{"compound": "CuZn2Ga", "space_group": "P4/mmm", "method": "r²SCAN", "E_f [eV per atom]": 0.01}
{"compound": "SnIn3Y2Te6", "space_group": "C2/m", "method": "r2SCAN+rVV10", "E_f [eV per atom]": -0.85}
{"compound": "InAu5Ca4", "space_group": "P4/mmm", "method": "r²SCAN", "E_f [eV per atom]": -0.72}
{"compound": "AgSc3O", "space_group": "I4/mcm", "method": "r²SCAN", "E_f [eV per atom]": -1.48}
{"compound": "Ag7Te", "space_group": "Fm-3m", "method": "r²SCAN", "E_f [eV per atom]": 0.08}
{"compound": "Ca2PdZn3Ge4", "space_group": "P-4m2", "method": "r²SCAN", "E_f [eV per atom]": -0.44}
{"compound": "ordered Mg0.5Cd0.5Se", "space_group": "Pmn21", "method": "r2SCAN+rVV10", "E_f [eV per atom]": -1.02}
{"compound": "Ba2Po3", "space_group": "P-1", "method": "r2SCAN+rVV10", "E_f [eV per atom]": -1.43}
{"compound": "Al2ZnSr8", "space_group": "C2/m", "method": "r²SCAN", "E_f [eV per atom]": -0.10}
{"compound": "NpBiSrO6", "space_group": "P-31c", "method": "r²SCAN", "E_f [eV per atom]": -2.44}
{"compound": "AuCuZr2", "space_group": "Pmma", "method": "r²SCAN", "E_f [eV per atom]": -0.34}
{"compound": "Cu2PtO5", "space_group": "C2/c", "method": "r2SCAN+U", "E_f [eV per atom]": -0.57}